Simulation summary

Q: What does DFT-LDA give for BiSn2AsSe2S3 (Cm, monoclinic)?
A: The ΔHf is -0.34 eV per atom.

Q: What does r2SCAN meta-GGA give for Sb2SeO6 (Ccce, orthorhombic)?
A: The reciprocal of the direction-averaged inverse hole effective mass is 1.347 m_0 and the 50th-percentile optical transition energy is 6.215 eV.

Task: estimate the DFT-LDA result for Ag3Pt4Ir (P3m1, trigonal) (remark: doubtful).
Answer: largest atomic spin magnetic moment 0.001 μB

Task: estimate the HSE06+BSE result for fluorite CaF2 (+0.5% uniaxial strain along [111]).
Answer: Eb (lowest direct exciton) 1.325 eV, energy of the lowest optically active exciton 8.254 eV and n(589 nm) with excitonic effects 1.570
Experiment gives unstrained CaF2 (Fm-3m) an exciton binding energy of 1 eV (single crystal, from exciton peak to conduction band bottom, spectra accuracy about 0.6 eV, X-ray emission/quantum yield spectra) and a refractive index of 1.43 (mean index).

Q: What does HSE06 hybrid DFT give for IrBaO2 (Cmcm, orthorhombic) (+1% biaxial strain in the (010) plane)?
A: The atomic volume is 17.4 Å^3/atom.

Q: What does DFT (PBEsol) give for MoTaCr2C4 (P2/m, monoclinic)?
A: The theoretical energy gap is 0.00 eV.

Task: estimate the DFT (PBEsol) result for Pd3Y2Zn (P4/mmm, tetragonal).
Answer: bulk modulus K 111 GPa

Task: estimate the r2SCAN meta-GGA result for CdAg2GeSSe3 (Amm2, orthorhombic).
Answer: ΔHf -0.38 eV per atom

Task: estimate the HISS result for CrMn2SiS6 (R3, rhombohedral) (on the lattice of Mn2CrGeS6).
Answer: net magnetic moment μ 1.20 μB/atom

Q: What does r2SCAN meta-GGA give for Al3Ga2Sc3P8 (Cmm2, orthorhombic) (-1.6% biaxial strain in the (001) plane)?
A: The a-axis lattice constant is 7.787 Å, the length of lattice vector b is 7.790 Å, the cell length c is 11.68 Å, the density is 2.826 g/cc, the mean distance to the closest neighbouring atom is 2.402 Å and the d_min(Al–first shell) is 2.361 Å.

Q: What does MVS give for InCd2NaS4 (Amm2, orthorhombic)?
A: The onset energy of strong light absorption (abs. coeff. 10/μm) is 3.658 eV, the R(589 nm) is 14.84 %, the n at 589 nm is 2.251, the extinction coefficient k at 589 nm is 0.071, the n at 193 nm is 2.308 and the extinction coefficient k at 193 nm is 1.361.

Q: What does r2SCAN meta-GGA give for Pb3F4Br2 (P-3m1, trigonal)?
A: The theoretical energy gap is 3.75 eV.

Q: What does DSH give for CaP2O4 (I4/mmm)?
A: The theoretical Eg (direct) is 2.369 eV.

Task: estimate the r2SCAN meta-GGA result for Al5AuMoTa (Pmm2, orthorhombic).
Answer: a-axis lattice constant 3.723 Å, length of lattice vector b 3.810 Å, cell length c 8.755 Å, density 8.140 g/cc, mean distance to the closest neighbouring atom 2.668 Å and d_min(Al–first shell) 2.664 Å

Task: estimate the MACE-MPA-0 (machine-learned potential) result for NbSTe (Imma, orthorhombic).
Answer: atomic volume 23.3 Å^3/atom

Task: estimate the PET-OMat-S (machine-learned potential) result for Cu2Co2PtAl5 (C2/m).
Answer: frequency of the lowest Γ-point optical mode (negative values denote imaginary frequencies) 75.36 cm⁻¹